DFT results

[r2SCAN+D3(BJ)] Al4PAsSb2 [I-4]: theoretical largest eigenvalue gap in the neighborhood of the Fermi level = 1.463 eV, theoretical E_gap (HOMO-LUMO) = 1.463 eV
[r2SCAN] Na5H4F [No. 166], neutral vacancy on the Na sublattice (site 3 of 3), 30-atom cell, μ_i = μ_i(pure element): formation energy E_f = 3.48 eV
[SOGGA] Ti2ZnN [No. 194], Au-on-Ti substitution, x_Au = 25%: density of electronic states g(E) within roughly 0.4 eV on either side of the Fermi level = 0.371 states/eV per atom
[PET-MAD-S 1.6 (machine-learned potential)] Fr2RbBiF6 [No. 225], neutral Rb antisite on the Fr site, 40-atom cell, μ_i = μ_i(pure element) (remark: doubtful: the cell's symmetry or starting geometry may have kept it from a lower structure): formation energy E_f = 0.25 eV
[r2SCAN] MgTmSn [No. 139]: formation energy from the elements = -0.58 eV atom⁻¹
[r2SCAN+rVV10] Ge2ZrF8 [No. 12] (remark: doubtful): effective mass of electrons = 1.47 m₀
[r2SCAN] La8AgGa2 [No. 2], neutral Ga self-interstitial, cell size N_atoms = 33 (remark: doubtful: the average over energy may be far from the value at the Fermi level itself, and can even change the other way): density of electronic states g(E) within roughly 0.4 eV on either side of the Fermi level = 1.017 states/eV per atom
[HSE06] IrIn2 [No. 225], neutral Ir self-interstitial, cell size N_atoms = 24: density of electronic states g(E) within roughly 0.4 eV on either side of the Fermi level = 0.341 states/eV per atom
[r2SCAN+rVV10] beta-HCoO2 (10-10), film thickness 8.2 Å: theoretical band gap E_g = 0.00 eV
[HSE06] BaAuZn2Si (100) [No. 107], film thickness 4.4 Å (remark: doubtful): density of electronic states g(E) within roughly 0.2 eV on either side of the Fermi level = 0.329 states/eV per atom
[mBEEF] Ba2MnWO6 [I4/mmm], Ta substituting for W, 1 in 4 (remark: not the ground state): M_tot per cell = 19 μ_B, largest atomic spin magnetic moment = 4.378 μ_B
[r2SCAN+SOC] Sc2Ti2BiSb [No. 107], Sn-on-Sb substitution, 1-in-5 replacement: density of electronic states g(E) within roughly 0.4 eV on either side of the Fermi level = 1.087 states/eV per atom